First-principles data

NiCo₂Fe₂ (space group I4mm)
functional: vdW-DF-cx
magnetic moment per atom: 1.82 μB per atom

Ga₂CuAgSe₄ (space group I4̄), under 1.5 GPa pressure
functional: hybrid DFT (HSE06)
calculated min. direct gap: 1.333 eV

NbBiLi₂O₆ (space group R3̄), (0001) in-plane biaxial strain of +1%
functional: DFT (r2SCAN)
calculated band gap: 1.50 eV

GaInSe₂ (space group I222), uniaxially strained by -1% along [010]
functional: DFT (PBEsol)
a-axis length: 6.490 Å
lattice constant b: 7.660 Å
unit-cell parameter c: 7.818 Å
ρ: 5.853 g/cm^3
avg. NN distance rNN: 2.657 Å
shortest Ga–neighbor distance in the first coordination shell: 2.443 Å

HfGeN₂ (space group P4/mmm)
functional: LAK
density of electronic states g(E) within roughly 0.2 eV on either side of the Fermi level: 0.313 states/eV per atom
Fermi velocity averaged over the Fermi surface: 7.398 10⁵ m/s

Zn₃Cd₂Se₃Te₂ (space group R3m)
functional: MACE-MPA-0 (machine-learned potential)
VRH shear modulus G: 16.90 GPa
modulus of elasticity (Hill average): 44.88 GPa
C11: 69.13 GPa
C12: 31.08 GPa
C13: 26.60 GPa
C33: 84.17 GPa

Zn₂PCl, atomically thin sheet
functional: DFT (PBEsol)
remark: doubtful
E_vac − E_VBM: 4.18 eV

InGaNSb (space group R3m)
functional: optB86b-vdW
remark: doubtful
Fermi velocity averaged over the Fermi surface: 8.787 10⁵ m/s

AgK₂SbI₆ (space group Fm3̄m), under 2 GPa pressure
functional: DFT (PBE)
a-axis length: 11.69 Å
ρ: 4.451 g/cm^3
avg. NN distance rNN: 3.141 Å
⟨dNN⟩ (Sb site, 6-fold coordination): 2.959 Å

Cu3Au-type Pd₃Mn
functional: DFT (PBE)
bulk modulus: 152 GPa

selenium (space group R3̄)
functional: r2SCAN+D3(BJ)
E − E(P3221): 24.71 meV atom⁻¹

C11b AlCr₂
functional: DFT (PBEsol)
density of electronic states g(E) within roughly 0.2 eV on either side of the Fermi level: 0.852 states/eV per atom
Fermi velocity averaged over the Fermi surface: 2.699 10⁵ m/s

tetragonal calcium titanium oxide
functional: DFT (LDA)
ε(0): 195.9
measured: CaTiO3 (perovskite, Pnma): static permittivity 160 (ceramic, 298 K)

ScCsRb₂F₆ (space group I4/m), (110) in-plane biaxial strain of -1.2%
functional: DFT (r2SCAN)
strain energy Es: 1.633 meV atom⁻¹
mean in-plane stress (negative in compression): -0.853 GPa

SnZnHgS₄ (space group I4̄)
functional: HSE06@PBE
calculated band gap: 2.25 eV

TiZrGe₂ (space group Cmmm)
functional: PET-OMAD-S (machine-learned potential)
enthalpy of formation: -0.59 eV atom⁻¹

NbTaScLaO₈ (space group P2)
functional: MACE-MPA-0 (machine-learned potential)
enthalpy of formation: -3.27 eV atom⁻¹

VWTa₄C₆ (space group P3m1), (0001) in-plane biaxial strain of -3.6%
functional: DFT (PBE)
a-axis length: 3.016 Å
unit-cell parameter c: 15.65 Å
ρ: 13.88 g/cm^3
avg. NN distance rNN: 2.164 Å
shortest V–neighbor distance in the first coordination shell: 2.105 Å
distance from V to its farthest first-shell neighbor: 2.105 Å

PbSrZr2O6 (space group Cm)
functional: DFT (PBE)
enthalpy of formation: -2.89 eV atom⁻¹

NbTaP₂ (space group P3m1)
functional: DFT (PBEsol)
V/N: 18.8 Å³ per atom

AlScZnO₄ (space group Imma)
functional: DFT (r2SCAN)
ρ: 4.491 g/cm^3
avg. NN distance rNN: 1.956 Å
a-axis length: 5.839 Å
lattice constant b: 6.059 Å
unit-cell parameter c: 8.416 Å
⟨dNN⟩ (Sc site, 6-fold coordination): 2.077 Å

NbTaCN (space group P3m1), (0001) in-plane biaxial strain of -2.4%
functional: DFT (PBE)
V/N: 13.3 Å³ per atom

PtHfSe₄ (space group P2/m)
functional: PBE+D3(BJ)
remark: without LO-TO splitting
highest phonon wavenumber at q = 0 (without LO–TO splitting): 224 cm⁻¹

HgMg₃STe₃ (space group Pmm2), uniaxially strained by -1% along [100]
functional: DFT (PBE)
calculated min. direct gap: 1.140 eV